Calculated properties

* cubic La5Co3Al2 (I213, cubic): DFT-PBE calculated gap between filled and empty bands at the mesh's k-points, which can be wider than the band gap (0 if under 0.1 eV) 0.00 eV
* orthorhombic Mn4Hf2Si5 (Ibam, orthorhombic): DFT-PBE calculated gap between filled and empty bands at the mesh's k-points, which can be wider than the band gap (0 if under 0.1 eV) 0.00 eV
* monoclinic MgScV3O8 (Cc, monoclinic): PBE+U calculated gap between filled and empty bands at the mesh's k-points, which can be wider than the band gap (0 if under 0.1 eV) 1.37 eV
* orthorhombic YSc2CrO6 (Cmc21, orthorhombic): PBE+U calculated gap between filled and empty bands at the mesh's k-points, which can be wider than the band gap (0 if under 0.1 eV) 2.00 eV
* trigonal K2Co2Si2O7 (P-31m, trigonal): DFT (r2SCAN) calculated gap between filled and empty bands at the mesh's k-points, which can be wider than the band gap (0 if under 0.1 eV) 0.13 eV
* monoclinic Eu2Cr2MoSi4 (P21/c, monoclinic): PBE+U calculated gap between filled and empty bands at the mesh's k-points, which can be wider than the band gap (0 if under 0.1 eV) 0.00 eV
* hexagonal Ni6B2Sn5 (P-62m, hexagonal): DFT-PBE calculated gap between filled and empty bands at the mesh's k-points, which can be wider than the band gap (0 if under 0.1 eV) 0.00 eV
* cubic V2Fe21P6 (Fm-3m, cubic): DFT-PBE calculated gap between filled and empty bands at the mesh's k-points, which can be wider than the band gap (0 if under 0.1 eV) 0.00 eV
* orthorhombic Pr3Co4Al4 (Cmcm, orthorhombic): DFT-PBE (remark: 4f levels left out) calculated gap between filled and empty bands at the mesh's k-points, which can be wider than the band gap (0 if under 0.1 eV) 0.00 eV
* Ni15Al4Ge (P4/mmm): DFT-PBE calculated gap between filled and empty bands at the mesh's k-points, which can be wider than the band gap (0 if under 0.1 eV) 0.00 eV
* Ho2GdNi2Ga9 (Immm): PBE+U (remark: 4f levels left out) calculated gap between filled and empty bands at the mesh's k-points, which can be wider than the band gap (0 if under 0.1 eV) 0.00 eV
* monoclinic Ca2VFeO5 (Cc, monoclinic): PBE+U calculated gap between filled and empty bands at the mesh's k-points, which can be wider than the band gap (0 if under 0.1 eV) 1.74 eV